When a pair made of In replacing Ga and Mg replacing Ga in beta-Ga2O3 in #12 (charge +1, spin 1, on the Ga site with 6 O at a mean 2.00 Å and the Ga site with 6 O at a mean 2.00 Å, about C1 symmetry, nucleus: Ga with 4 O at 1.81 to 1.91 Å, 3.65 Å from the atom with the most spin) is calculated with PBEsol on HSE06 geometries, the quadrupole coupling eQVzz/h of ⁶⁹Ga is 24.3 MHz and the net spin on the atom (in its Voronoi cell) is -0.003 electrons.
When a pair made of B replacing Ga and Li replacing Ga in hexagonal GaN (charge -1, spin 1/2, about C1 symmetry, nucleus: Ga with 4 N at 1.93 to 2.01 Å, 2.01 Å from the atom with the most spin) is calculated with PBEsol on HSE06 geometries, the quadrupole coupling eQVzz/h of ⁶⁹Ga is 16.3 MHz and the net spin on the atom (in its Voronoi cell) is -0.004 electrons.